Computed values

With rev-vdW-DF2, we obtain for Ge2Si3C3Sn2 in R3m (remark: doubtful) a density of states within about 0.2 eV of the Fermi energy of 0.147 states/eV per atom. With LDA, we obtain for an isolated sheet of Ge2PBr (uniaxially strained by +2.4% along a shortest lattice vector) a hole eff. mass (directional harmonic avg.) of 0.384 m₀.